Calculated properties

With r2SCAN+rVV10, we obtain for InAlS2 (C2/m) (remark: may be too low, without LO-TO splitting) a highest phonon frequency of 542 cm-1.
With r2SCAN+U, we obtain for monoclinic titanium(III) borate (C2/c, no. 15) a highest phonon frequency of 1380 cm-1, a highest longitudinal phonon frequency at gamma of 1380 cm-1, a mean phonon frequency of 542 cm-1, a Debye temperature of the mean phonon frequency of 1040 K, a widest phonon gap of 254 cm-1 and a zero point energy of 100.8 meV/atom.